Calculated properties

r²SCAN ΔSCF on r²SCAN+rVV10 geometries predicts that a surface Mo atom (bonded to O and 10 Mo, and to 2 Si of the adsorbate; 1.0 Å below the adsorbate-free surface's top heavy atom) beside intact adsorbed Si2H6 on Mo(110), with half a layer of O in threefold hollows (2×1) (coverage 0.89 per nm²) (remark: its lab check passed, but had no case like this; partly dissociated, with a bond stretched by over 18%) has a BE(Mo 3d5/2) relative to the Fermi edge with single-line experimental calibration of 227.98 eV, a Mo 3d5/2 core-level shift with respect to the substrate line of 0.08 eV, an initial-state component of the Mo 3d5/2 binding energy shift with respect to the substrate line of 0.15 eV and a Mo 3d5/2 XPS shift due to final-state effects, measured from the substrate's own peak of -0.07 eV.